Simulation summary

[r²SCAN+rVV10//rev-vdW-DF2] reaction Hf(CH3)2Cp2* → Hf(CH3)Cp2* + CH3* on Si-terminated HfSi(210) (axes b < c < a) (remark: the same calculation in rev-vdW-DF2 missed its lab check; the barrier may be too low, as DFT didn't follow the whole path): activation barrier from the adsorbed reactant = 0.75 eV, energy of the transition state relative to the gas-phase reactant = -0.65 eV
[RPBE//rev-vdW-DF2] surface reaction CH₃CH₂I_ads → CH₂CH₂I_ads + H_ads on Rh(111) with 3.0 × 10¹⁴ cm⁻² of preadsorbed PF₃, 1.01 nm² surface supercell (remark: further bonds break past the saddle): activation barrier from the adsorbed reactant = 1.38 eV, energy of the transition state less that on the clean surface, both relative to the gas = 1.26 eV
[rev-vdW-DF2] the reaction HN(CH3)2* → N(CH3)2* + H* on Al/Cu-terminated η2-CuAl(001) (axes b < c < a) (remark: this method missed its lab check): activation barrier from the adsorbed reactant = 0.98 eV, energy of the transition state relative to the gas-phase reactant = -0.42 eV
[RPBE//rev-vdW-DF2] Pt(CH₃)(CO)₂(a) → Pt(CO)₂(a) + CH₃(a) on the platinum (111) surface (remark: a ligand is bound by another atom than usual; the barrier may be too low, as DFT didn't follow the whole path; an earlier saddle may be higher): activation barrier from the adsorbed reactant = 0.42 eV
[r²SCAN+rVV10//rev-vdW-DF2] BH₃* → BH₂* + H* on Ir(111) precovered with 7.8 Cl/nm², 1.03 nm² surface supercell (remark: the same calculation in rev-vdW-DF2 missed its lab check on clean surfaces' barriers; the layer rearranges into a higher form than its reference, and a lower one may exist; the search may have missed a lower arrangement of the layer; the saddle is mainly another motion than the bond's breaking; further bonds break past the saddle): activation barrier from the adsorbed reactant = 0.15 eV
[r²SCAN+rVV10//rev-vdW-DF2] the reaction NiCp(NO)* → Ni(Cp)* + NO* on Al/Ni-terminated NiAl(110) precovered with 10.7 H per nm², 0.94 nm² cell (remark: the same calculation in rev-vdW-DF2 missed its lab check on clean surfaces' barriers; the layer rearranges into a higher form than its reference, and a lower one may exist; the barrier may be too high, as the path starts above the reactants' lowest state): activation barrier from the adsorbed reactant = 1.01 eV
[RPBE//rev-vdW-DF2] the reaction Cu(acac)2* → Cu(CH3C(O)CHC(CH2)O)(acac)* + H* on Al/Cu-terminated θ-CuAl2(101), acac: acetylacetonate (remark: it probably has a faster way to split): activation barrier from the adsorbed reactant = 1.01 eV, energy of the transition state relative to the gas-phase reactant = -1.14 eV
[rev-vdW-DF2] HF* → F* + H* step on Al-terminated Al₃Ti(110) carrying a preadsorbed fluorine density of 15.0 per nm², 1.4 nm² surface supercell (remark: this method missed its lab check on clean surfaces' barriers; the surface itself rearranges; the layer rearranges into a lower form than its reference; the layer has a lower arrangement that the search missed; the barrier may be too high, as the path starts above the reactants' lowest state; counts from the reactant's rearranged layer; the top may be too high, as its layer is in a higher form than the reactant's; may include a further rebuilding of the surface; a lower path, on which other bonds change too, may exist; the saddle is mainly another motion than the bond's breaking): activation barrier from the adsorbed reactant = 1.63 eV
[RPBE//rev-vdW-DF2] the reaction CH3C* → CH3* + C* on Mo/Si-terminated tetragonal MoSi2(110): activation barrier from the adsorbed reactant = 2.03 eV
[rev-vdW-DF2] the reaction SiBr3N(CH3)2* → N(CH3)2* + SiBr3* on Si-terminated Mo5Si3(110) (remark: this method missed its lab check; only an estimate, as no saddle converged; further bonds break past the saddle; the top lies below the separated reactants or products): activation barrier from the adsorbed reactant = -0.09 eV, energy of the transition state relative to the gas-phase reactant = -0.76 eV
[r²SCAN+rVV10//rev-vdW-DF2] WO₂Cl–Cl bond-breaking step WO₂Cl₂* → WO₂Cl* + Cl* on Si-terminated t-WSi₂(112) with 4.0 N(CH₃)₂ nm⁻² preadsorbed, 1.24 nm² surface supercell (remark: the same calculation in rev-vdW-DF2 missed its lab check on clean surfaces' barriers; the surface itself rearranges; the layer rearranges into a higher form than its reference, and a lower one may exist; the saddle has no imaginary mode on a rigid slab): activation barrier from the adsorbed reactant = 0.81 eV
[RPBE//rev-vdW-DF2] reaction Rh(PF3)* → Rh* + PF3* on Al/Rh-terminated RhAl(110) precovered with 7.9 P per nm², 1.01 nm² surface supercell (remark: the surface itself rearranges; the layer rearranges into a lower form than its reference; the layer has a lower arrangement that the search missed; counts from the reactant's rearranged layer; the top may be too high, as its layer is in a higher form than the reactant's; the search may have missed a lower arrangement of the layer; the barrier may be too low, as DFT didn't follow the whole path): activation barrier from the adsorbed reactant = 1.04 eV
[r²SCAN+rVV10//rev-vdW-DF2] surface reaction RuO₄* → RuO₃* + O* on the (110) face of CsCl-type RuSi with mixed Ru–Si termination and 16.5 preadsorbed Ru per nm², 0.97 nm² surface supercell (remark: the same calculation in rev-vdW-DF2 missed its lab check on clean surfaces' barriers; the surface itself rearranges; may include the slab's own magnetism; it may split as it lands; the program warned about an electronic state): activation barrier from the adsorbed reactant = 0.18 eV
[r²SCAN+rVV10//rev-vdW-DF2] reaction Ru(C2H5)Cp(CO)2* → RuCp(CO)2* + C2H5* on Ru(10-15) precovered with 4.1 C2H5 per nm², 1.69 nm² surface supercell (remark: the same calculation in rev-vdW-DF2 missed its lab check on clean surfaces' barriers): activation barrier from the adsorbed reactant = 0.71 eV
[r²SCAN+rVV10//rev-vdW-DF2] SiH₃Cl* dissociation into SiH₂Cl* and H* on Si-terminated NbSi₂(101̄2) with 6.5 preadsorbed Br atoms per nm², 1.53 nm² surface supercell (remark: the same calculation in rev-vdW-DF2 missed its lab check on clean surfaces' barriers; the surface itself rearranges; the layer rearranges into a higher form than its reference, and a lower one may exist; getting through the layer probably has a higher barrier): activation barrier from the adsorbed reactant = 0.88 eV, reverse activation barrier from the separately adsorbed products = 0.84 eV, energy of the transition state relative to the gas-phase reactant = 0.57 eV
[optB88-vdW//rev-vdW-DF2] CoCl₂* dissociation into CoCl* and Cl* on Si-terminated CoSi₂(111) with 5.4 preadsorbed Co atoms per nm², 1.12 nm² surface supercell (remark: the same calculation in rev-vdW-DF2 missed its lab check on clean surfaces' barriers): activation barrier from the adsorbed reactant = 0.44 eV, reverse activation barrier from the separately adsorbed products = 0.27 eV, energy of the transition state relative to the gas-phase reactant = -3.39 eV, energy of the transition state less that on the clean surface, both relative to the gas = -0.28 eV
[optB88-vdW//rev-vdW-DF2] (CH₃)₃CNH₂* decomposition to CH₃C(CH₂)(CH₃)NH₂* and H* on the (110) face of molybdenum carrying 2.3 acetylacetonate groups per square nanometer, 1.75 nm² cell, acac: acetylacetonate (remark: the same calculation in rev-vdW-DF2 missed its lab check on clean surfaces' barriers; the layer has a lower arrangement that the search missed): activation barrier from the adsorbed reactant = 0.85 eV
[r²SCAN+rVV10//rev-vdW-DF2] AlH(CH₃)₂Cl* → Al(CH₃)₂Cl* + H* on Al/Ru-terminated RuAl(110) (remark: the same calculation in rev-vdW-DF2 missed its lab check; the saddle is mainly another motion than the bond's breaking; the slab's lower magnetic state isn't used; further bonds break past the saddle): activation barrier from the adsorbed reactant = 0.14 eV
[RPBE//rev-vdW-DF2] AlH(CH₃)₂* → Al(CH₃)₂* + H* on Al/Sc-terminated Al₃Sc(111) with 8.6 preadsorbed CH₃ per nm², 1.16 nm² surface supercell: activation barrier from the adsorbed reactant = 1.46 eV, reverse activation barrier from the separately adsorbed products = 1.08 eV, energy of the transition state relative to the gas-phase reactant = 1.49 eV
[r²SCAN+rVV10//rev-vdW-DF2] the reaction CH3N* → CH3* + N* on Al-terminated D023-ZrAl3(110) (remark: the same calculation in rev-vdW-DF2 missed its lab check): activation barrier from the adsorbed reactant = 1.69 eV
[r²SCAN+rVV10//rev-vdW-DF2] reaction TiCp2* → Ti(Cp)* + (Cp)* on Si/Ti-terminated C54-TiSi2(131) (axes a < b < c) (remark: the same calculation in rev-vdW-DF2 missed its lab check; an adsorbate's ring lies on the surface, and has nearly left its metal): activation barrier from the adsorbed reactant = 0.84 eV
[RPBE//rev-vdW-DF2] the reaction SiH3N(CH3)2* → N(CH3)2* + SiH3* on Si/Ti-terminated Ti5Si3(0001) (remark: the program warned about an electronic state; it probably has a faster way to split): activation barrier from the adsorbed reactant = 0.66 eV, energy of the transition state relative to the gas-phase reactant = -1.13 eV
[optB88-vdW//rev-vdW-DF2] Ta(CH₃O)₂(NH₃)(ads) → Ta(CH₃O)₂(NH₂)(ads) + H(ads) on ε-TaN(101̄1) (N termination) (remark: the same calculation in rev-vdW-DF2 missed its lab check): activation barrier from the adsorbed reactant = 0.68 eV
[r²SCAN+rVV10//rev-vdW-DF2] surface reaction SiCl₂F₂_ads → SiCl₂F_ads + F_ads on NiSi(010) terminated by both Ni and Si atoms (axis convention b < a < c) (remark: the same calculation in rev-vdW-DF2 missed its lab check; the path may rise further; only an estimate, as no saddle converged): activation barrier from the adsorbed reactant = 0.82 eV, energy of the transition state relative to the gas-phase reactant = 0.43 eV